DFT results

crystal  case  theory  Ir–Si distance to the 4 nearest Si neighbors [Å]  radial force constant kr between Ir and each of its 4 nearest Si neighbours [eV/Å²]
β-carborundum  Ir_C, defect charge of +1  r2SCAN meta-GGA  2.19  19.7